Simulation summary

crystal	space group	case	functional	remark	greatest distance moved by any host atom [Å]
AgCuGa	P$\bar{6}$m2	neutral B at an interstitial site, simulation box of 36 atoms	r2SCAN	-	0.277
FrYO$_{2}$	P6$_{3}$/mmc	neutral O self-interstitial, simulation box of 32 atoms	r2SCAN	-	0.159
Y2LuScO6	P-6m2	neutral Y interstitial, 30-atom cell	r2SCAN	-	0.488
Cr$_{3}$B$_{2}$	P4/mbm	neutral H at an interstitial site, simulation box of 30 atoms	r2SCAN	-	0.206
PbVO$_{3}$Cl	Pnma	neutral Pb self-interstitial, simulation box of 48 atoms	r2SCAN	-	1.672
Ti2SiAs3	P-4m2	neutral O interstitial, 24-atom cell	r2SCAN	-	0.385
Hf$_{3}$S$_{4}$Te$_{2}$	P$\bar{3}$m1	neutral H at an interstitial site, simulation box of 36 atoms	r2SCAN+D3(BJ)	-	0.154
Ag2GaAl6	C2/m	neutral O interstitial, 27-atom cell	r2SCAN	-	0.308
Zr$_{6}$RhAl$_{2}$	P$\bar{6}$2m	neutral H at an interstitial site, simulation box of 27 atoms	r2SCAN	-	0.149
Mg$_{2}$Ga	P31m	neutral Mg antisite on the Ga site (site 2 of 2), simulation box of 54 atoms	r2SCAN	doubtful: the cells may differ in a second way, such as a distortion that only some of them made, so their differences needn't come from the stated change	0.259
BaTl2Cr2O8	R-3m	neutral O interstitial, 26-atom cell	r2SCAN	-	0.215
Ta$_{3}$Ti$_{2}$VC$_{6}$	P$\bar{1}$	neutral N at an interstitial site, simulation box of 24 atoms	r2SCAN	-	0.366
Ga$_{3}$AlSb$_{4}$	P$\bar{4}$m2	neutral F at an interstitial site, simulation box of 32 atoms	r2SCAN	-	0.883
Mo5RuAgAl	Pmm2	neutral O interstitial defect (O(i)), 32-atom simulation cell	r2SCAN	-	0.223
Mg$_{3}$MoO$_{6}$	R$\bar{3}$	neutral Mg self-interstitial, simulation box of 40 atoms	HSE06	-	0.399
MgSn3Zn2O6	Pmm2	neutral Mg interstitial, 24-atom cell	HSE06+D3	-	3.502
Mg$_{2}$WRh$_{3}$	P4/mmm	neutral O at an interstitial site, simulation box of 24 atoms	r2SCAN	-	0.386
RhPd3Ge4	Pm	neutral Pd interstitial, 32-atom cell	r2SCAN	-	0.302
InMnVF$_{6}$	P312	neutral vanadium self-interstitial, simulation box of 27 atoms	r2SCAN	-	0.423
Ca2Zn7Ga	P-4m2	neutral Ga interstitial, 30-atom cell	r2SCAN	-	2.043
Fr2TaSCl5	I4mm	neutral Cl interstitial, 36-atom cell	r2SCAN	-	0.259
Rb4PbBr6	R-3c	neutral Br vacancy, 44-atom cell	r2SCAN	-	0.362
Zr5Ga2Sb	Fmmm	neutral Ga interstitial, 32-atom cell	r2SCAN	-	0.549
HfTi5AlC3	R3m	neutral Ti interstitial, 40-atom cell	r2SCAN	-	0.292
Mg15Bi	P-6m2	neutral N interstitial, 32-atom cell	r2SCAN	-	0.113
W$_{2}$Si	I4/mcm	neutral C at an interstitial site, simulation box of 24 atoms	r2SCAN	-	0.364
ScSi$_{2}$TaO$_{8}$	I$\bar{4}$	neutral missing O atom (site 2 of 2), simulation box of 24 atoms	r2SCAN	-	0.224
KSrBrI$_{2}$	Cmcm	neutral Sr antisite on the I site, simulation box of 30 atoms	r2SCAN	-	0.590
Ca$_{3}$InN$_{3}$	P6$_{3}$/m	neutral H at an interstitial site, simulation box of 28 atoms	r2SCAN	-	0.327
LiTl$_{2}$FeF$_{6}$	Fm$\bar{3}$m	neutral He at an interstitial site, simulation box of 30 atoms	HSE06	-	0.367
RuSn	Pm-3m	neutral H interstitial, 32-atom cell	r2SCAN	-	0.099
TlMnAlF$_{6}$	P312	neutral Tl self-interstitial, simulation box of 27 atoms	r2SCAN	-	0.441